Calculated properties

Calculations on the etch step (*Si)2SiF2 + HCl(g) → (*Si)SiClF2 + *SiH (HCl breaking the Si-Si back bond; once the site has reacted with 1 F2) on F-terminated Si(100)-(2×1) (one F per dimer atom) (A_cell = 1.18 nm²) with r2SCAN+rVV10 yield a dipole change Δμ per cell along the outward surface normal (TS minus starting surface) of 0.06 e Å, a Hirshfeld atomic charge q(Cl) of the reacting atom at the TS of 0.01 e, a Hirshfeld atomic charge q(H) of the reacting atom at the TS of 0.01 e and an outward dipole moment of the cell with the products adsorbed, relative to the unreacted surface of 0.10 e Å.